First-principles data

At the HSE06 level, a (100)-oriented surface of Ag<sub>2</sub>ZnZr<sub>2</sub>F<sub>14</sub> (C2/m) (terminated by AgF<sub>3</sub> over Zr, from the bulk band edges) shows an ionization potential of 9.39 eV.

According to r2SCAN+rVV10, the (101) surface of Ag2HgSnS4 (I-42m) (ending in half a plane of Hg over S, from the bulk band edges) has an ionization potential of 5.61 eV.

According to HSE06, the (011) surface of C10H12FeN6O2PdS4 (P-1) (ending in C over H, from the bulk band edges) has an ionization potential of 5.40 eV.

At the HSE06 level, a (010)-oriented surface of BaO<sub>3</sub> (Aea2) (terminated by O over BaO, from the bulk band edges) shows an ionization potential of 5.72 eV.

According to r2SCAN+U, a (121)-oriented surface of orthoferrite YFeO<sub>3</sub> (terminated by O over 2 O, O and O, from the bulk band edges) has an ionization potential of 6.50 eV.

At the HSE06 level, the (001) surface of MgCd4Te5 (I-4m2) (ending in half a plane of Cd over Te, Cd, Te, Cd, Te and Mg, from the bulk band edges) shows an ionization potential of 5.61 eV.

According to HSE06, a (01-12)-oriented surface of GaRhF<sub>6</sub> (R-3) (terminated by F over 2 F, from the bulk band edges) has an ionization potential of 10.44 eV.

At the HSE06 level, a (10-10)-oriented surface of BaAl<sub>2</sub>O<sub>4</sub> (P6<sub>3</sub>22) (terminated by Al<sub>2</sub>O over 2 O, from the bulk band edges) shows an ionization potential of 7.71 eV.

At the HSE06 level, a (001)-oriented surface of SeO<sub>2</sub> (P2<sub>1</sub>2<sub>1</sub>2<sub>1</sub>) (terminated by O over Se, from the bulk band edges) shows an ionization potential of 8.90 eV.

According to r2SCAN, the (102) surface of Cu4CdZnSn2S8 (P-42m) (ending in S over Cu2ZnSnS2, from the bulk band edges) has an ionization potential of 5.49 eV.

At the r2SCAN+U level, a (010)-oriented surface of CrVO4-type FeVO<sub>4</sub> (terminated by a half layer of Fe over 2 O, from the bulk band edges) shows an ionization potential of 8.43 eV.

According to HSE06, the (010) surface of Ca2HfS4 (Cmmm) (ending in HfS2 over S, from the bulk band edges) has an ionization potential of 7.05 eV.

At the HSE06 level, a (010)-oriented surface of Cs<sub>2</sub>Te<sub>2</sub> (Pbam) (terminated by Cs over Te, from the bulk band edges) shows an ionization potential of 3.23 eV.

According to r2SCAN, the (010) surface of CaAlB3O7 (Cmme) (ending in BO over 2 O, from the bulk band edges) has an ionization potential of 8.52 eV.

According to HSE06, a (10-11)-oriented surface of MgZnMnF<sub>6</sub> (P-31c) (terminated by F over F and Mg, from the bulk band edges) has an ionization potential of 7.30 eV.

At the HSE06 level, the (001) surface of C7H3AgN2O6 (P21/c) (ending in O over Ag, from the bulk band edges) shows an ionization potential of 6.97 eV.

At the r2SCAN+rVV10 level, a (001)-oriented surface of C<sub>8</sub>H<sub>4</sub>N<sub>4</sub>O<sub>2</sub>Pb (C222<sub>1</sub>) (terminated by 2 H over O, from the bulk band edges) shows an ionization potential of 6.50 eV.

At the r2SCAN+rVV10 level, a (102)-oriented surface of CdZnTe<sub>2</sub> (I-42d) (terminated by Te over Cd<sub>2</sub>Zn<sub>2</sub>Te<sub>2</sub>, from the bulk band edges) shows an ionization potential of 5.45 eV.

According to r2SCAN, a (011)-oriented surface of Li<sub>2</sub>Sn(OH)<sub>6</sub> (P2<sub>1</sub>/c) (terminated by a half layer of H over Li, from the bulk band edges) has an ionization potential of 6.51 eV.

According to r2SCAN, a (111)-oriented surface of CaO<sub>2</sub> (C2/c) (terminated by O over Ca, O and O, from the bulk band edges) has an ionization potential of 4.65 eV.

According to r2SCAN, a (11-1)-oriented surface of Cu<sub>2</sub>ZnSiTeS<sub>3</sub> (Cm) (terminated by a half layer of Zn over S, from the bulk band edges) has an ionization potential of 5.16 eV.

At the r2SCAN+rVV10 level, a (110)-oriented surface of defect chalcopyrite CdGa<sub>2</sub>Te<sub>4</sub> (terminated by a half layer of CdGa over Te, from the bulk band edges) shows an ionization potential of 5.45 eV.

At the HSE06 level, a (11-2)-oriented surface of Cu<sub>3</sub>GaAl<sub>2</sub>Se<sub>6</sub> (C2) (terminated by 3 Se over Ga<sub>2</sub>Al, 3 Se and 3 Al, from the bulk band edges) shows an ionization potential of 5.87 eV.

According to r2SCAN+rVV10, a (100)-oriented surface of C<sub>14</sub>H<sub>12</sub>N<sub>4</sub>PbS<sub>2</sub> (Pc) (terminated by H over a half layer of C, N, H (out of HS) and C, from the bulk band edges) has an ionization potential of 6.08 eV.